DFT results

- NbKrF$_{7}$ (P2$_{1}$/c, no. 14): a fit to the RPA's screening (on r2SCAN's bands) inverse range of the screening 1.33 Å⁻¹
- Y$_{12}$O$_{12}$(CN$_{2}$)$_{4}$TeSe (P$\bar{3}$m1, no. 164): a fit to the RPA's screening (on r2SCAN's bands) inverse range of the screening 1.34 Å⁻¹
- CsSnIO$_{6}$ (P312, no. 149): a fit to the RPA's screening (on r2SCAN's bands) inverse range of the screening 1.31 Å⁻¹
- BeGaAlGeN$_{4}$ (Pc, no. 7): a fit to the RPA's screening (on r2SCAN's bands) inverse range of the screening 1.42 Å⁻¹
- CsKAgSeCl (Cmc21): a fit to the RPA's screening (on r2SCAN's bands) inverse range of the screening 1.15 Å⁻¹
- SmZrO$_{2}$N (Pmn2$_{1}$, no. 31): a fit to the RPA's screening (on r2SCAN's bands) inverse range of the screening 1.41 Å⁻¹
- LiBTeO$_{5}$ (P2$_{1}$/c, no. 14): a fit to the RPA's screening (on r2SCAN's bands) inverse range of the screening 1.44 Å⁻¹
- β-GaS (P6$_{3}$/mmc, no. 194): a fit to the RPA's screening (on r2SCAN's bands) inverse range of the screening 1.22 Å⁻¹
- Ca$_{3}$BiI$_{3}$ (Pmmm, no. 47): a fit to the RPA's screening (on r2SCAN's bands) inverse range of the screening 1.14 Å⁻¹
- Rb$_{4}$Sr$_{2}$ZrNbO$_{7}$N (Pc, no. 7): a fit to the RPA's screening (on r2SCAN's bands) inverse range of the screening 1.36 Å⁻¹
- Dy$_{2}$O$_{3}$ (Ia$\bar{3}$, no. 206): a fit to the RPA's screening (on r2SCAN's bands) inverse range of the screening 1.35 Å⁻¹
- Tl$_{2}$CS$_{3}$ (C2/c, no. 15): a fit to the RPA's screening (on r2SCAN's bands) inverse range of the screening 1.21 Å⁻¹
- MgSc2HfTe6 (C2/m): a fit to the RPA's screening (on r2SCAN's bands) inverse range of the screening 1.20 Å⁻¹
- NaLiBe$_{3}$O$_{4}$ (C2/m, no. 12): a fit to the RPA's screening (on r2SCAN's bands) inverse range of the screening 1.40 Å⁻¹
- Ba2PdH4 (Pnma): a fit to the RPA's screening (on r2SCAN's bands) inverse range of the screening 1.22 Å⁻¹
- HfGeSe3 (R-3): a fit to the RPA's screening (on r2SCAN's bands) inverse range of the screening 1.22 Å⁻¹
- orthorhombic InS (Pnnm): a fit to the RPA's screening (on r2SCAN's bands) inverse range of the screening 1.23 Å⁻¹
- InSb3O6(PO4)2 (R-3m): a fit to the RPA's screening (on r2SCAN's bands) inverse range of the screening 1.38 Å⁻¹
- AlAsO$_{4}$ (P2$_{1}$/c, no. 14): a fit to the RPA's screening (on r2SCAN's bands) inverse range of the screening 1.41 Å⁻¹
- KCaBiF$_{6}$ (Cmcm, no. 63): a fit to the RPA's screening (on r2SCAN's bands) inverse range of the screening 1.38 Å⁻¹
- LiSrGaN$_{2}$ (P$\bar{1}$, no. 2): a fit to the RPA's screening (on r2SCAN's bands) inverse range of the screening 1.34 Å⁻¹
- V$_{2}$O$_{5}$ (P4/n, no. 85): a fit to the RPA's screening (on r2SCAN's bands) inverse range of the screening 1.33 Å⁻¹
- CsNdTe2 (R-3m): a fit to the RPA's screening (on r2SCAN's bands) inverse range of the screening 1.13 Å⁻¹
- Al2GeTe (I-42d): a fit to the RPA's screening (on r2SCAN's bands) inverse range of the screening 1.14 Å⁻¹
- AlTe (C2/m, no. 12): a fit to the RPA's screening (on r2SCAN's bands) inverse range of the screening 1.12 Å⁻¹
- InAsSe3 (Cmc21): a fit to the RPA's screening (on r2SCAN's bands) inverse range of the screening 1.22 Å⁻¹
- B2 RbF: a fit to the RPA's screening (on r2SCAN's bands) inverse range of the screening 1.43 Å⁻¹
- La$_{2}$GaAlO$_{6}$ (R$\bar{3}$, no. 148): a fit to the RPA's screening (on r2SCAN's bands) inverse range of the screening 1.50 Å⁻¹
- CaHgCdF$_{6}$ (P$\bar{6}$, no. 174): a fit to the RPA's screening (on r2SCAN's bands) inverse range of the screening 1.50 Å⁻¹
- Sc2TeSe2 (Fddd): a fit to the RPA's screening (on r2SCAN's bands) inverse range of the screening 1.22 Å⁻¹
- Ba4Sr5B6N12 (P-43m): a fit to the RPA's screening (on r2SCAN's bands) inverse range of the screening 1.30 Å⁻¹
- Ga$_{2}$AlN$_{3}$ (Imm2, no. 44): a fit to the RPA's screening (on r2SCAN's bands) inverse range of the screening 1.41 Å⁻¹